Co4Ni3Ga (space group I4/mmm), +1% biaxial strain in the (001) plane by MS1 -> calculated band gap E<sub>g</sub> 0.00 eV
Zn<sub>5</sub>S<sub>3</sub>Se<sub>2</sub> (space group R3m, #160), ε_[0001] = -0.75%, uniaxial by r²SCANh -> calculated band gap E<sub>g</sub> 2.70 eV
InSb<sub>3</sub>S<sub>2</sub>Te<sub>4</sub> (space group Pm, #6), under biaxial strain of +2% in the (001) plane by r²SCAN50 -> calculated band gap E<sub>g</sub> 2.04 eV
HfZrIr<sub>2</sub>Co<sub>2</sub>In<sub>2</sub> (space group P-4m2, #115) by HSE06 -> calculated band gap E<sub>g</sub> 0.00 eV
InGa<sub>6</sub>P<sub>5</sub>As<sub>2</sub> (space group R3m, #160) by HSE06 -> calculated band gap E<sub>g</sub> 1.28 eV
TbPt4Au (space group F-43m) by PBEsol -> calculated band gap E<sub>g</sub> 0.00 eV
Ca<sub>3</sub>HgO (space group Pm-3m, #221), same cell size and shape as Ca<sub>3</sub>ZnO by HSE06 -> calculated band gap E<sub>g</sub> 0.00 eV
Hg<sub>3</sub>Zn<sub>3</sub>S<sub>4</sub>Se<sub>2</sub> (space group P3m1, #156), ε_[11-20] = -1.5%, uniaxial by HSE06 -> calculated band gap E<sub>g</sub> 0.68 eV
HfSn3S6Se2 (space group P3m1), +3% biaxial strain in the (10-10) plane by r²SCAN+rVV10 -> calculated band gap E<sub>g</sub> 0.60 eV
TaZn (space group P4/nmm, #129) by HSEsol -> calculated band gap E<sub>g</sub> 0.00 eV
CSi<sub>5</sub> (space group C222, #21), under biaxial strain of +1.5% in the (010) plane by PBEsol -> calculated band gap E<sub>g</sub> 0.00 eV
gamma-indium(II) selenide (space group R3m, #160), ε_[1-100] = +2%, uniaxial by LDA (remark: doubtful: the gap is so narrow that the bands may be crossed or inverted) -> calculated band gap E<sub>g</sub> 0.09 eV; vs lab value: unstrained InSe (γ, R3m): band gap = 1.25 eV (single crystal, 298 K, PL peak energy, exfoliated multilayer flake about 20 nm thick, photoluminescence)
MnFe<sub>2</sub>Pt<sub>9</sub> (space group P4/mmm, #123) by HSE03 (remark: not the ground state) -> calculated band gap E<sub>g</sub> 0.00 eV
Ca<sub>6</sub>AlSnO<sub>2</sub> (space group Fm-3m, #225), under biaxial strain of -1.5% in the (001) plane by SOGGA -> calculated band gap E<sub>g</sub> 0.00 eV
LaBi (space group Pm-3m) by r²SCAN+rVV10 -> calculated band gap E<sub>g</sub> 0.00 eV; vs lab value: LaBi (NaCl type, Fm-3m): band gap = 0 eV (a metal, no gap)
BeCu<sub>2</sub>GeS<sub>4</sub> (space group Aem2, #39) by PBEsol (remark: doubtful: it relaxed to a cell whose proportions differ from the given one's by over 8%) -> calculated band gap E<sub>g</sub> 0.60 eV
MgCd<sub>3</sub>Te<sub>4</sub> (space group R3m, #160) by DD-RSH-CAM -> calculated band gap E<sub>g</sub> 2.01 eV
AlSeCl (space group Pmmn), at 0.5 GPa by GLLB-SC -> calculated band gap E<sub>g</sub> 2.62 eV
Fe2Cr3O12 (space group P21/c) by HISS (remark: not the ground state) -> calculated band gap E<sub>g</sub> 3.46 eV
FeCu<sub>4</sub>Ni<sub>4</sub> (space group I4/mmm, #139) by PBEsol -> calculated band gap E<sub>g</sub> 0.00 eV
Bi<sub>2</sub>MoO<sub>6</sub> (space group I-42m, #121) by GW (G₀W₀@HSE06) -> calculated band gap E<sub>g</sub> 4.14 eV; vs lab value: Bi2MoO6 (Pca21): band gap = 2.7 eV (approximate value)
LaPdSi2 (space group Cmcm), +2.25% biaxial strain in the (001) plane by r²SCAN+SOC -> calculated band gap E<sub>g</sub> 0.00 eV
CO<sub>2</sub> (carbon dioxide) (space group Pnma, #62), pressurized to 0.5 GPa by r²SCAN+D3(BJ) -> calculated band gap E<sub>g</sub> 7.30 eV
In<sub>2</sub>Al<sub>4</sub>As<sub>5</sub>Bi (space group P3m1, #156), under biaxial strain of -0.75% in the (0001) plane by OFR2 (remark: doubtful: the gap is so narrow that the bands may be crossed or inverted) -> calculated band gap E<sub>g</sub> 0.03 eV
C<sub>2</sub>H<sub>6</sub>N<sub>10</sub>O<sub>2</sub> (space group P-1, #2), under biaxial strain of +2% in the (001) plane by HSE06+D3 -> calculated band gap E<sub>g</sub> 4.73 eV
Sc2Ni2Zn (space group Immm) by r2SCAN -> calculated band gap E<sub>g</sub> 0.00 eV
Hf<sub>2</sub>SnSSe<sub>5</sub> (space group P3m1, #156), under biaxial strain of +1% in the (0001) plane by HSE06+D3 -> calculated band gap E<sub>g</sub> 1.21 eV
ZrO<sub>2</sub> (zirconium(IV) oxide) (space group P3<sub>1</sub>21, #152) by r2SCAN -> calculated band gap E<sub>g</sub> 5.09 eV; vs lab value: ZrO2 (phase not stated): band gap = 6.0 eV (298 K)
hexagonal Ni<sub>2</sub>In by WC -> calculated band gap E<sub>g</sub> 0.00 eV
CdZrO<sub>3</sub> (cadmium zirconate) (space group R-3c, #167) by HSE06 -> calculated band gap E<sub>g</sub> 4.06 eV
Hf2MnPt9 (space group P4/mmm), spins ferromagnetic by PBEsol -> calculated band gap E<sub>g</sub> 0.00 eV
Mn<sub>2</sub>AlGaN (space group P4/mmm, #123) by LDA -> calculated band gap E<sub>g</sub> 0.00 eV